RPBE//rev-vdW-DF2 predicts that MoOF₄* → MoF₄* + O* on Mo(110) precovered with 10.7 NH/nm² (1.12 nm² cell) (remark: the barrier may be too high, as the path starts above the reactants' lowest state; the layer rearranges into a higher form than its reference, and a lower one may exist; no saddle, and the path may rise further) has a ΔE_max of the proposed path vs. adsorbed reactant of 0.95 eV and a highest energy on the proposed pathway, relative to the vapour-phase reactant of 0.24 eV.
r²SCAN+rVV10//rev-vdW-DF2 gives the reaction SiH2Cl2* → SiH2Cl* + Cl* on Rh(100) (remark: the same calculation in rev-vdW-DF2 missed its lab check; it probably has a faster way to split; no saddle was found on the path; a reactant or product has no intact minimum; further bonds break past the saddle) a ΔE_max of the proposed path vs. adsorbed reactant of 0.00 eV and a highest energy on the proposed pathway, relative to the vapour-phase reactant of -0.87 eV.
r²SCAN+rVV10//rev-vdW-DF2 gives the surface step Co(CO)₂(ads) → Co(CO)(ads) + CO(ads) on Al/Co-terminated CoAl(110) with a preadsorbed AlCl coverage of 5.5 nm⁻² (0.91 nm² cell) (remark: the same calculation in rev-vdW-DF2 missed its lab check on clean surfaces' barriers; the layer rearranges into a higher form than its reference, and a lower one may exist; no saddle, as the path falls straight to the products; the slab's lower magnetic state isn't used; the top lies below the separated reactants or products) a ΔE_max of the proposed path vs. adsorbed reactant of -0.07 eV.
r²SCAN+rVV10//rev-vdW-DF2 predicts that the reaction Ir(CH2CHCHCH2)(Cp)* → Ir(CH2CHCHCH2)* + (Cp)* on Ir(100) (remark: the same calculation in rev-vdW-DF2 missed its lab check; no saddle was found on the path) has a ΔE_max of the proposed path vs. adsorbed reactant of 0.27 eV and a highest energy on the proposed pathway, relative to the vapour-phase reactant of -1.61 eV.